Simulation summary

1. Pnma CaTiO3(010) on Fm-3m LaN(100): r²SCAN+rVV10 with HSE06 band edges band offset VBM(CaTiO3) − VBM(LaN) -1.84 eV, band offset CBM(CaTiO3) − CBM(LaN) 1.45 eV
2. cubic LaAlO3(110)/monoclinic Bi2In4S9(100) stack: r²SCAN+rVV10 with HSE06 band edges band offset VBM(LaAlO3) − VBM(Bi2In4S9) -0.137 eV, band offset CBM(LaAlO3) − CBM(Bi2In4S9) 2.43 eV
3. tetragonal CaO2(001)/monoclinic TaON(11-1) stack: r²SCAN+rVV10 with HSE06 band edges band offset VBM(CaO2) − VBM(TaON) -0.181 eV, band offset CBM(CaO2) − CBM(TaON) 1.85 eV
4. rhombohedral Sb2Te3(0001)/monoclinic Nb2O5(100) stack: r²SCAN+rVV10 with HSE06 band edges band offset VBM(Sb2Te3) − VBM(Nb2O5) 3.79 eV, band offset CBM(Sb2Te3) − CBM(Nb2O5) -0.100 eV
5. rhombohedral NaErS2(10-11)/orthorhombic Ca2Ge(001) stack: r²SCAN+rVV10 with HSE06 band edges (remark: 4f levels left out) band offset VBM(NaErS2) − VBM(Ca2Ge) -2.87 eV, band offset CBM(NaErS2) − CBM(Ca2Ge) -0.422 eV
6. hexagonal CdS(10-10)/cubic CaO(100) stack: r²SCAN+rVV10 with HSE06 band edges band offset VBM(CdS) − VBM(CaO) 0.378 eV, band offset CBM(CdS) − CBM(CaO) -2.74 eV
7. tetragonal BaO2(001)/cubic Si(110) stack, lattice match 4: r²SCAN+rVV10 with HSE06 band edges band offset VBM(BaO2) − VBM(Si) -0.478 eV, band offset CBM(BaO2) − CBM(Si) 2.26 eV
8. orthorhombic Te2SO7(010)/cubic BaSnO3(100) stack: r²SCAN+rVV10 with HSE06 band edges band offset VBM(Te2SO7) − VBM(BaSnO3) -3.10 eV, band offset CBM(Te2SO7) − CBM(BaSnO3) -0.859 eV
9. cubic BN(100)/cubic BaO(100) stack: r²SCAN+rVV10 with HSE06 band edges band offset VBM(BN) − VBM(BaO) 1.09 eV, band offset CBM(BN) − CBM(BaO) 3.66 eV
10. InSe(0001) [P6_3/mmc]/monoclinic SrSiO3(100) stack, lattice match 3: r²SCAN+rVV10 with HSE06 band edges band offset VBM(InSe) − VBM(SrSiO3) 1.27 eV, band offset CBM(InSe) − CBM(SrSiO3) -4.07 eV
11. cubic HfO2(111)/antifluorite Li2O(111) stack: r²SCAN+rVV10 with HSE06 band edges band offset VBM(HfO2) − VBM(Li2O) 0.138 eV, band offset CBM(HfO2) − CBM(Li2O) -1.10 eV
12. tetragonal BaTiO3(110)/orthorhombic BaB2Se6(001) stack: r²SCAN+rVV10 with HSE06 band edges band offset VBM(BaTiO3) − VBM(BaB2Se6) -2.05 eV, band offset CBM(BaTiO3) − CBM(BaB2Se6) -1.36 eV